DFT results

With r2SCAN+rVV10, we obtain for tetragonal ordered Mg0.125Hg0.875Te [P-4m2, No. 115] a ΔEf of -0.3 eV atom⁻¹.
Calculations on Bi2IrO5 [C2/m] with r2SCAN+rVV10 yield a ΔEf of -1.1 eV atom⁻¹.
Calculations on hexagonal AlNb3O6 [P-62m, No. 189] with r2SCAN yield a ΔEf of -2.6 eV atom⁻¹.
With r2SCAN+U, we obtain for tetragonal DyV8O12 [I41/amd, No. 141] a ΔEf of -2.6 eV atom⁻¹.